At the rev-vdW-DF2 level, H2 adsorbed on an aluminum-terminated Al3Ta(110) slab precovered with 6.5 iodine atoms per nm² (surface cell area 1.4 nm²) (remark: the layer has a lower arrangement that the search missed) shows an adsorbate H–H bond length of 0.75 Å.